Computed values

Compound	Symmetry	System	Functional	Median mean free path of heat carriers [nm]	Median speed of heat-carrying phonons [km/s]	Median lifetime of heat-carrying phonons [ps]
orthorhombic GaTaO4	#30	T/K = 300	r2SCAN	41	3.0	10